Calculated properties

When BaZn₂Si₂O₇ (Cmcm, orthorhombic) is calculated with r2SCAN, the rms displacement at 298 K (Si, a) is 0.073 Å, the rms displacement at 298 K (Si, b) is 0.086 Å, the rms displacement at 298 K (Si, c) is 0.084 Å, the rms displacement at 298 K (O, a) is 0.102 Å, the rms displacement at 298 K (O, b) is 0.112 Å and the rms displacement at 298 K (O, c) is 0.104 Å.
When KNd(SO₄)₂ (P-1, triclinic) is calculated with r2SCAN, the rms displacement at 298 K (K, a) is 0.152 Å, the rms displacement at 298 K (K, b) is 0.107 Å, the rms displacement at 298 K (K, c) is 0.131 Å, the rms displacement at 298 K (Nd, a) is 0.105 Å, the rms displacement at 298 K (Nd, b) is 0.086 Å and the rms displacement at 298 K (Nd, c) is 0.109 Å.
We ran r²SCAN+rVV10 on Al₂Si₄O₁₀(O₂) (P-1, triclinic) and found that its rms displacement at 298 K (O, a) is 0.089 Å, its rms displacement at 298 K (O, b) is 0.085 Å and its rms displacement at 298 K (O, c) is 0.086 Å.
When ScNi₄As₂ (P4₂/mnm, tetragonal) is calculated with r2SCAN, the rms displacement at 298 K (Sc, c) is 0.084 Å, the rms displacement at 298 K (Sc, perpendicular to c) is 0.084 Å, the rms displacement at 298 K (Ni, c) is 0.075 Å, the rms displacement at 298 K (Ni, perpendicular to c) is 0.081 Å, the rms displacement at 298 K (As, c) is 0.063 Å and the rms displacement at 298 K (As, perpendicular to c) is 0.076 Å.